{"compound": "TlBe2F5", "space_group": "C2/c", "method": "r²SCAN shifted to the HSE06 gap", "refractive index at long wavelengths": 1.53, "electronic permittivity": 2.34, "refractive index at 589 nm": 1.55, "birefringence at long wavelengths": 0.005, "birefringence at 589 nm": 0.005, "Abbe number": 45}
{"compound": "BaSnGe3O9", "space_group": "P-6c2", "method": "r2SCAN meta-GGA", "shear modulus [GPa]": 42.1, "Young's modulus [GPa]": 111, "Poisson ratio": 0.32, "density [g/cm³]": 4.79, "hydrostatic bulk modulus [GPa]": 102, "universal anisotropy index": 0.05}
{"compound": "YMgAu2", "space_group": "Fm-3m", "method": "r2SCAN meta-GGA", "mean Bader basin volume (Y) [Å³]": 14.5, "mean Bader basin volume (Mg) [Å³]": 6.6, "mean Bader basin volume (Au) [Å³]": 30.5}
{"compound": "Ca2MnTa2O8", "space_group": "C2/c", "method": "r²SCAN+U", "bulk modulus [GPa]": 118}
{"compound": "Zr8Ti", "space_group": "I4/mmm", "method": "r2SCAN meta-GGA", "formation energy [eV/atom]": 0.09}
{"compound": "NbAl2", "space_group": "Cmmm", "method": "r2SCAN meta-GGA", "elastic constant (C44) [GPa]": 86.4, "elastic constant (C55) [GPa]": 121, "elastic constant (C66) [GPa]": 94.5}
{"compound": "TlF3", "space_group": "Pnma", "method": "r2SCAN meta-GGA", "hole mass (along b) [m_e]": 3.2, "hole mass (along a) [m_e]": 21, "hole mass (along c) [m_e]": 41}
{"compound": "HfAuZn2", "space_group": "Cmcm", "method": "r2SCAN meta-GGA", "plasma frequency [eV]": 4.12, "rms Fermi velocity [×10⁵ m/s]": 5.36, "resistivity times mean free path [×10⁻¹⁶ Ω m²]": 17.0, "lowest plasma frequency [eV]": 3.24, "highest plasma frequency [eV]": 4.95, "resistivity times mean free path along best axis [×10⁻¹⁶ Ω m²]": 12.2}
{"compound": "PbV(PO4)2", "space_group": "C2/m", "method": "r²SCAN+U", "field gradient Vzz (P) [×10²¹ V/m²]": -2.86, "field gradient's asymmetry (P)": 0.69}
{"compound": "Ca6IrAu2", "space_group": "P21/c", "method": "r2SCAN meta-GGA", "states at the Fermi level [per eV per atom]": 0.47}
{"compound": "LiCdInO3", "space_group": "P21/m", "method": "r²SCAN shifted to the HSE06 gap", "refractive index at 589 nm (at 22° from c)": 2.07, "refractive index at 589 nm (along b)": 2.08, "refractive index at 589 nm (at 26° from a)": 2.10}
{"compound": "K4Mn2O7", "space_group": "C2/m", "method": "HSE06 hybrid DFT", "computed least direct gap [eV]": 3.07}